## MgZnO₂ [P6̄m2, #187]
PBE results
lattice constant a: 3.507 Å
lattice constant c: 4.348 Å

## FeCo₂ [I4/mmm, #139]
PBEsol results
lattice constant a: 2.462 Å
lattice constant c: 10.61 Å
density: 8.969 g/cm³
mean distance to the nearest neighbour: 2.425 Å
shortest distance between two atoms: 2.407 Å

## HfNbAlC [P-6m2], Zr substituting for Nb (site 1 of 2), 8.33% Zr
PBE results
lattice constant a: 3.189 Å
lattice constant c: 28.51 Å
mean distance from the doped site to its 3 nearest neighbours: 2.289 Å
change in volume per atom: 0.757 %

## Hf₄Co₇Ge₆ [Im3̄m, #229], Zr atom occupying a Hf lattice site (Zr_Hf), dopant: Zr, 12.5%
PBE results
lattice constant a: 7.844 Å
mean distance from the doped site to its 12 nearest neighbours: 2.807 Å
change in volume per atom: 0.211 %